* Sn3O4 (P21/c, #14), Sb dopant on a Sn site: derived from HSE06, and from the study of a defect (r2SCAN+rVV10, against HSE06's band edges) formation energy of the ionized donor at the CBM 1.94 eV